Computed values

Within hybrid DFT (HSE06), interstitial O near the interface of SiO2 on Si0.75Ge0.25(001) strained to Si (1.9 Å into the amorphous SiO2 from interface 1, bonded to 1 Ge + 2 Si at charge +1, bonded to 2 Si at charge -2) (remark: one site in one model; shallow levels aren't counted) is found to have a defect charge q stable over the whole Si0.75Ge0.25 bandgap of 0.00 e.